First-principles data

Task: estimate the SCAN result for MgSiO3 (space group Pbcn).
Answer: magnetic moment per atom 0.0 μB/atom

Q: What does r2SCAN+rVV10 give for TlInO4H2 (space group R-3m)?
A: The magnetic moment per atom is 0.0 μB/atom.

Task: estimate the DFT (r2SCAN) result for LaAu3Zn5 (space group P63/m).
Answer: magnetic moment per atom 0.0 μB/atom

Q: What does r2SCAN+rVV10 give for AgBSe2 (space group I-42d)?
A: The magnetic moment per atom is 0.0 μB/atom.

Task: estimate the hybrid DFT (HSE06) result for CuFeRh2O5 (space group P-6m2) (remark: the magnetic order is undecided).
Answer: magnetic moment per atom 0.0 μB/atom

Task: estimate the r2SCAN+rVV10 result for LaMgGaTe4 (space group I222).
Answer: magnetic moment per atom 0.0 μB/atom

Task: estimate the r2SCAN+rVV10 result for Fe2RuPdP4 (space group P-1) (remark: the magnetic order is undecided).
Answer: magnetic moment per atom 0.0 μB/atom

Q: What does DFT (r2SCAN) give for FeGa3 (space group P63/mmc)?
A: The magnetic moment per atom is 0.0 μB/atom.

Q: What does DFT (r2SCAN) give for LuGa4 (space group I4/mmm)?
A: The magnetic moment per atom is 0.0 μB/atom.

Q: What does DFT (r2SCAN) give for Au2RuO6 (space group Ccce)?
A: The magnetic moment per atom is 0.0 μB/atom.

Task: estimate the r2SCAN+U+rVV10 result for PbMnZrO5 (space group R32) (remark: the magnetic order is undecided).
Answer: magnetic moment per atom 0.0 μB/atom

Task: estimate the DFT (r2SCAN) result for ZnTa2N4 (space group P41212).
Answer: magnetic moment per atom 0.0 μB/atom

Task: estimate the DFT (r2SCAN) result for CdMoS2 (space group P-6m2).
Answer: magnetic moment per atom 0.0 μB/atom

Q: What does DFT (r2SCAN) give for Ti9PbSi2C6 (space group R3m)?
A: The magnetic moment per atom is 0.0 μB/atom.

Q: What does DFT (r2SCAN) give for Co4Al (space group I4/m)?
A: The magnetic moment per atom is 1.3 μB/atom.

Q: What does DFT (r2SCAN) give for NbFeC2 (space group R-3m)?
A: The magnetic moment per atom is 0.0 μB/atom.